Calculated properties

Compound; Symmetry; Theory; ρλ along the worst axis [×10⁻¹⁶ Ω m²]
TaTi4Zn5; P4/mmm; r2SCAN; 30.4
Pt3Ga2Sn; P21/m; r2SCAN; 31.5